Calculated properties

| compound | system | theory | remark | tin 3d5/2 ionisation energy referred to the adsorbate-free surface's vacuum level after calibration against a single measured line [eV] |
|---|---|---|---|---|
| non-crystalline SiO₂ carrying 4.1 OH per nm² of surface | Sn atom (in C4H12N2Sn; bonded to 2 N, and to 2 O of the surface) of the adsorbed product of the step O-H* + O-Sn(NMe2)3* → (O)2Sn(NMe2)2* + HNMe2 (earlier: Sn(NMe2)4 binds at O-H and loses NMe2 as HNMe2), adsorbate coverage of 0.69 per nm² | PBEsol ΔSCF on r2SCAN+rVV10 geometries | its lab check passed, but had no case like this; one small patch, and a learned potential made the glass; the surface is metastable, as it has a lower form; its calibration, in a metal, may not carry over; the product may have lower forms | 493.01 |